[PBE0-D3(BJ)/SMD//B3LYP-D4 with 12 explicit outer waters] reaction [CeF(H2O)7]³⁺ + F⁻ ⇌ [CeF2(H2O)6]²⁺ + H2O in aqueous solution (remark: the same calculation in ωB97M-V/SMD missed its lab check; the method's mean absolute error on like measurements is 3.3 log units): log K for binding at 25 °C = 8.4
[PBE0-D3(BJ)/SMD//B3LYP-D4 with no outer waters] the aqueous equilibrium [Ir(H2O)6]³⁺ + C3H4N2 ⇌ [Ir(C3H4N2)(H2O)5]³⁺ + H2O, ligand, in any protonation state: imidazole (remark: the same calculation in ωB97M-V/SMD missed its lab check; the method's mean absolute error on like measurements is 10.0 log units): log K for binding at 25 °C = 16.0
[PBE0-D3(BJ)/SMD//B3LYP-D4 with 12 explicit outer waters] the aqueous equilibrium [Al(C3H2O4)2(H2O)2]⁻ + C3H2O4²⁻ ⇌ [Al(C3H2O4)3]³⁻ + 2 H2O, ligand, in any protonation state: malonate (remark: the same calculation in ωB97M-V/SMD missed its lab check; the method's mean absolute error on like measurements is 3.3 log units): log K for binding at 25 °C = -1.7
[ωB97M-V/SMD//B3LYP-D4 with no outer waters] aqueous complex formation ([Ge(H2O)4]^2+ + HPO4^2- = [Ge(H2PO4)(OH)(H2O)] + 2 H2O), ligand, in any protonation state: phosphate (remark: this method missed its lab check; the method's mean absolute error on like measurements is 9.3 log units): log K for binding at 25 °C = 30.5, standard free energy of reaction (ΔG°_r, 25 °C) = -174.1 kJ/mol
[PBE0-D3(BJ)/SMD//B3LYP-D4 with no outer waters] aqueous complex formation ([Ce(C3H3O4)(OH)(H2O)6]^2+ + C3H2O4^2- = [Ce(C3H2O4)2(H2O)4] + 3 H2O), ligand, in any protonation state: malonate (remark: the same calculation in ωB97M-V/SMD missed its lab check; the method's mean absolute error on like measurements is 10.0 log units): log K for binding at 25 °C = 21.4
[PBE0-D3(BJ)/SMD//B3LYP-D4 with no outer waters] the aqueous equilibrium [Pt(C2H3O2)(H2O)3]⁺ + C2H3O2⁻ ⇌ [Pt(C2H3O2)2(H2O)2] + H2O, ligand, in any protonation state: acetate (remark: the same calculation in ωB97M-V/SMD missed its lab check; the method's mean absolute error on like measurements is 10.0 log units): log K for binding at 25 °C = 12.8
[ωB97M-V/SMD//B3LYP-D4 with 12 explicit outer waters] complex formation step NH2OH + [Rh(H2O)6]³⁺ ⇌ [Rh(NH2OH)(H2O)5]³⁺ + H2O in aqueous medium, ligand, in any protonation state: hydroxylamine (remark: this method missed its lab check; the method's mean absolute error on like measurements is 2.5 log units): log K for binding at 25 °C = 8.8, standard free energy of reaction (ΔG°_r, 25 °C) = -50.1 kJ/mol
[ωB97M-V/SMD//B3LYP-D4 with no outer waters] binding of Cl⁻ to [SnCl(H2O)3]⁺ in water to give [SnCl2(H2O)] and 2 H2O (remark: this method missed its lab check; the method's mean absolute error on like measurements is 9.3 log units): log K for binding at 25 °C = 10.0, standard free energy of reaction (ΔG°_r, 25 °C) = -57.1 kJ/mol
[LC-ωPBE-D3(BJ)/SMD//B3LYP-D4 with no outer waters] aqueous equilibrium [Ga(C6H4O2)2(H2O)]⁻ + C6H4O2²⁻ ⇌ [Ga(C6H4O2)3]³⁻ + H2O, ligand, in any protonation state: catecholate (remark: the same calculation in ωB97M-V/SMD missed its lab check; the method's mean absolute error on like measurements is 10.4 log units): log K for binding at 25 °C = 19.7
[ωB97M-V/SMD//B3LYP-D4 with no outer waters] [Cd(C3H4N2)(H2O)5]²⁺ + C3H4N2 ⇌ [Cd(C3H4N2)2(H2O)4]²⁺ + H2O in water, ligand, in any protonation state: imidazole (remark: this method missed its lab check; the method's mean absolute error on like measurements is 9.3 log units): log K for binding at 25 °C = 2.8, standard free energy of reaction (ΔG°_r, 25 °C) = -15.9 kJ/mol
[r²SCAN-D4/SMD//B3LYP-D4 with 12 explicit outer waters] aqueous equilibrium [Au(SO4)(H2O)3]⁺ + SO4²⁻ ⇌ [Au(SO4)2(H2O)2]⁻ + H2O, ligand, in any protonation state: sulfate (remark: the same calculation in ωB97M-V/SMD missed its lab check; the method's mean absolute error on like measurements is 2.9 log units): log K for binding at 25 °C = -0.2
[PBE0-D3(BJ)/SMD//B3LYP-D4 with no outer waters] binding of the H3SiO4⁻ anion to [VO(H2O)5]²⁺ yielding [VO(H3SiO4)(H2O)4]⁺ + H2O in water, ligand, in any protonation state: silicate (remark: the same calculation in ωB97M-V/SMD missed its lab check; the method's mean absolute error on like measurements is 10.0 log units): log K for binding at 25 °C = 18.4
[ωB97M-V/SMD//B3LYP-D4 with no outer waters] C6H4NO2⁻ binding to [Ce(H2O)8]³⁺ in water (giving [Ce(C6H4NO2)(H2O)7]²⁺ + H2O), ligand, in any protonation state: picolinate (remark: this method missed its lab check; the method's mean absolute error on like measurements is 9.3 log units): log K for binding at 25 °C = 8.4, standard free energy of reaction (ΔG°_r, 25 °C) = -48.2 kJ/mol
[PBE0-D3(BJ)/SMD//B3LYP-D4 with 12 explicit outer waters] formation of the neutral aqueous complex [GeCl2(H2O)] from [GeCl(H2O)2]⁺ and Cl⁻ with release of H2O (remark: the same calculation in ωB97M-V/SMD missed its lab check; the method's mean absolute error on like measurements is 3.3 log units): log K for binding at 25 °C = -0.7
[ωB97M-V/SMD//B3LYP-D4 with no outer waters] aqueous complex formation ([Co(H2O)6]^2+ + C6H12NO4^- = [Co(C6H12NO4)(H2O)2]^+ + 4 H2O), ligand, in any protonation state: bicinate (remark: this method missed its lab check; the method's mean absolute error on like measurements is 9.3 log units): log K for binding at 25 °C = 17.6, standard free energy of reaction (ΔG°_r, 25 °C) = -100.6 kJ/mol
[ωB97M-V/C-PCM//B3LYP-D4 with no outer waters] the aqueous equilibrium [Cr(H2O)6]³⁺ + C10H12N2O8⁴⁻ ⇌ [Cr(C10H12N2O8)]⁻ + 6 H2O, ligand, in any protonation state: ethylenediaminetetraacetate (remark: the same calculation in ωB97M-V/SMD missed its lab check): log K for binding at 25 °C = 95.8
[r²SCAN-D4/SMD//B3LYP-D4 with 12 explicit outer waters] complex formation step C6H15NO3 + [Al(H2O)6]³⁺ ⇌ [Al(C6H15NO3)(H2O)5]³⁺ + H2O in aqueous medium, ligand, in any protonation state: triethanolamine (remark: the same calculation in ωB97M-V/SMD missed its lab check; the method's mean absolute error on like measurements is 2.9 log units): log K for binding at 25 °C = 7.6
[ωB97M-V/SMD//B3LYP-D4 with no outer waters] aqueous complex formation ([Co(H2O)6]^2+ + C7H3NO4^2- = [Co(C7H3NO4)(H2O)3] + 3 H2O), ligand, in any protonation state: dipicolinate (remark: this method missed its lab check; the method's mean absolute error on like measurements is 9.3 log units): log K for binding at 25 °C = 18.6, standard free energy of reaction (ΔG°_r, 25 °C) = -105.9 kJ/mol
[ωB97M-V/SMD//B3LYP-D4 with 12 explicit outer waters] complex formation step C3H4N2 + [Au(C3H4N2)(H2O)3]³⁺ ⇌ [Au(C3H4N2)2(H2O)2]³⁺ + H2O in aqueous medium, ligand, in any protonation state: pyrazole (remark: this method missed its lab check; the method's mean absolute error on like measurements is 2.5 log units): log K for binding at 25 °C = 9.1, standard free energy of reaction (ΔG°_r, 25 °C) = -52.0 kJ/mol
[PBE0-D3(BJ)/SMD//B3LYP-D4 with no outer waters] complex formation step C6H5N3 + [Rh(H2O)6]³⁺ ⇌ [Rh(C6H5N3)(H2O)5]³⁺ + H2O in aqueous medium, ligand, in any protonation state: benzotriazole (remark: the same calculation in ωB97M-V/SMD missed its lab check; the method's mean absolute error on like measurements is 10.0 log units): log K for binding at 25 °C = 8.6
[ωB97M-V/C-PCM//B3LYP-D4 with no outer waters] formation of [Hg(C3H2O4)2(H2O)]²⁻ from [Hg(C3H3O4)(OH)(H2O)2] and C3H2O4²⁻ with release of 2 H2O in aqueous solution, ligand, in any protonation state: malonate (remark: the same calculation in ωB97M-V/SMD missed its lab check): log K for binding at 25 °C = 11.6
[PBE0-D3(BJ)/SMD//B3LYP-D4 with 12 explicit outer waters] binding of C2H8N2 to [Ru(C2H8N2)2(H2O)2]³⁺ in water to give [Ru(C2H8N2)3]³⁺ and 2 H2O, ligand, in any protonation state: ethylenediamine (remark: the same calculation in ωB97M-V/SMD missed its lab check; the method's mean absolute error on like measurements is 3.3 log units; a structure keeps a stray imaginary mode): log K for binding at 25 °C = 16.3
[ωB97M-V/SMD//B3LYP-D4 with 12 explicit outer waters] aqueous complexation [In(C3H2O4)2(H2O)2]⁻ + C3H2O4²⁻ = [In(C3H2O4)3]³⁻ + 2 H2O, ligand, in any protonation state: malonate (remark: this method missed its lab check; the method's mean absolute error on like measurements is 2.5 log units): log K for binding at 25 °C = -1.9, standard free energy of reaction (ΔG°_r, 25 °C) = 10.7 kJ/mol
[ωB97M-V/C-PCM//B3LYP-D4 with no outer waters] [Pb(C3H4N2)(H2O)3]²⁺ + C3H4N2 ⇌ [Pb(C3H4N2)2(H2O)2]²⁺ + H2O in water, ligand, in any protonation state: imidazole (remark: the same calculation in ωB97M-V/SMD missed its lab check): log K for binding at 25 °C = 3.1